Calculated properties

P at the Σ17 symmetric tilt GB in fcc Cu with boundary plane (410) and tilt axis [001], substituting for Cu, 1.26 solute atoms per nm² by r2SCAN → closest P-Cu approach 2.26 angstrom, net Bader charge of the P solute atom -0.56 e, change in grain boundary normal expansion with respect to the clean boundary -0.01 angstrom